DFT results

Crystal; Space group; Case; Functional; Remark; Result
Zr2Pt3Si4; Cmce, orthorhombic; -; mBEEF; -; DOS within ~0.4 eV of EF 0.328 states/eV per atom
YRh2B2C; Fmmm; -; DFT-PBEsol; -; DOS within ~0.4 eV of EF 0.364 states/eV per atom
HfMn3Pt12; P4/mmm; neutral Pt vacancy (site 4 of 5), 32-atom cell; DFT-PBEsol; -; "DOS within ~0.4 eV of EF 0.709 states/eV per atom; spin polarization near EF 31.05 %; net μ_spin per cell 24.92 μB; maximum local spin moment 3.855 μB"
In4Sn5; I4/mmm; Pb substituting for Sn (next to 8 In and 4 Sn), 1 in 15; optB88-vdW; doubtful; DOS within ~0.4 eV of EF 0.466 states/eV per atom
Cu2Si; P-62m, hexagonal; neutral Cu-site vacancy (12-fold site), 27-atom host supercell; DFT-HSE06; -; DOS within ~0.4 eV of EF 0.207 states/eV per atom
AgCu2Al4; I4mm; -; DFT-PBEsol; -; DOS within ~0.4 eV of EF 0.350 states/eV per atom
YbCu4In; F-43m, cubic; neutral Yb-site vacancy, 24-atom host supercell; DFT-PBEsol; doubtful: the average over energy may be far from the value at the Fermi level itself, and can even change the other way; DOS within ~0.4 eV of EF 1.553 states/eV per atom
Ba3Rh7B2; C2/m, monoclinic; -; DFT-r2SCAN; -; DOS within ~0.4 eV of EF 0.740 states/eV per atom
Ti5Ru4Pd; P4/mmm; neutral Pd vacancy, 40-atom cell; r²SCAN+SOC; -; DOS within ~0.4 eV of EF 0.510 states/eV per atom
Sr15CaSb4As4; Imm2, orthorhombic; -; MS-PBEl; -; DOS within ~0.4 eV of EF 0.462 states/eV per atom
MgYSc4Se8; R3m; -; DFT-HSE06; -; DOS within ~0.4 eV of EF 0.409 states/eV per atom
VFe6Ir; P4/mmm, tetragonal; neutral antisite Ir on the Fe sublattice (site 2 of 3), 32-atom host supercell; DFT-r2SCAN; doubtful; "DOS within ~0.4 eV of EF 0.477 states/eV per atom; spin polarization near EF -12.72 %; net μ_spin per cell 57.91 μB; maximum local spin moment 2.896 μB"
Ti4CoNi3; Amm2; -; DFT-PBEsol; -; "DOS within ~0.4 eV of EF 0.946 states/eV per atom; maximum phonon frequency at Γ (simulation cell) 275.5 cm^-1"
MgScRhPt; P-42m; -; DFT-HSE06; -; DOS within ~0.4 eV of EF 0.271 states/eV per atom
TmNi4Au; F-43m, cubic; substitutional Cd impurity at the Au site, 1 in every 4 substituted; DFT-PBEsol; doubtful: the cells may be in different spin or electronic states, so their differences needn't come from the stated change; "DOS within ~0.4 eV of EF 2.006 states/eV per atom; spin polarization near EF -57.19 %; net μ_spin per cell 10.02 μB; maximum local spin moment 1.575 μB"
SrMg5Y4; P4/mmm, tetragonal; -; r²SCAN+rVV10; -; DOS within ~0.4 eV of EF 0.934 states/eV per atom
CaPd2P2; P2/m, monoclinic; substitutional Ba impurity at the Ca site, 1 in every 6 substituted; DFT-HSE06; -; DOS within ~0.4 eV of EF 0.258 states/eV per atom
Y3Ru2Au; P4/mmm, tetragonal; substitutional Cd impurity at the Au site, 1 in every 4 substituted; DFT-PBEsol; -; DOS within ~0.4 eV of EF 0.522 states/eV per atom
Ti8Ta2C5; P-1, triclinic; neutral Ti-site vacancy (site 2 of 4), 30-atom host supercell; vdW-DF2; -; DOS within ~0.4 eV of EF 0.713 states/eV per atom
PdNi2S4; I41/amd, tetragonal; neutral S-site vacancy, 28-atom host supercell; DFT-HSE06; -; DOS within ~0.4 eV of EF 0.281 states/eV per atom
In3SnBi; P-1, triclinic; substitutional Sb impurity at the Sn site, 1 in every 6 substituted; r²SCAN+rVV10; -; DOS within ~0.4 eV of EF 0.357 states/eV per atom
NaBa3IrO6; R-3c, rhombohedral; neutral Ba-site vacancy, 44-atom host supercell; DFT-PBEsol; doubtful: two programs disagree under PBEsol; "DOS within ~0.4 eV of EF 0.374 states/eV per atom; net μ_spin per cell 9.999 μB; maximum local spin moment 1.070 μB"
NbSnPt2S8; C2/m, monoclinic; neutral native Sn interstitial, 24-atom host supercell; optB88-vdW; doubtful: the average over energy may be far from the value at the Fermi level itself, and can even change the other way; DOS within ~0.4 eV of EF 0.315 states/eV per atom
Ba2IrO4; I4/mmm, tetragonal; substitutional Al impurity at the Ir site, 1 in every 5 substituted; DFT-PBEsol; -; DOS within ~0.4 eV of EF 0.415 states/eV per atom